DFT results

When K4CdAs2 in R-3m (at 2 GPa) is calculated with optB88-vdW, the CBM effective mass is 0.24 m₀.
We ran HSE06 hybrid DFT on Ti2NbCu6 in P6/mmm (remark: doubtful: it includes the strain energy of another functional's geometry) and found that its formation energy per atom is 0.0 eV per atom.